| formula | case | functional | remark | minimum ALD-window substrate temperature (50–400 °C scanned) [°C] |
|---|---|---|---|---|
| thermal atomic layer deposition of nickel on Ni(111) from Ni(dmap)2, O2 and CH3OH dosed in that order | doses: 10 Pa for 2 s then 100 Pa for 10 s then 100 Pa for 10 s, with 5 s purges, dmap: 1-dimethylamino-2-propoxide | a mean-field microkinetic model on r²SCAN+rVV10//rev-vdW-DF2 (worse than guessing on published processes) | this model missed its lab check; the model has no sink for the precursor's carbon, so any that stays limits growth; saturation is unsure, as dense layers rebuild the surface | 175 |